Calculated properties

1. a-InGaZnO₄ model prepared by cooling at 270 K/ps, Ga atom (bonded to 4 O; 3.00 Å from the defect) at an O vacancy (charge +2; the missing O was bonded to 1 Ga and 2 Zn; nearest metals Ga at 2.0 Å, Ga at 3.0 Å, Zn at 3.0 Å, Zn at 3.0 Å and Ga at 3.1 Å): r2SCAN meta-GGA (remark: such values missed their lab check; a learned potential made the glass; includes a lasting rearrangement of the glass) ⁷¹Ga QCC (C_Q) 16.6 MHz, asymmetry ηQ of the quadrupole coupling tensor 0.25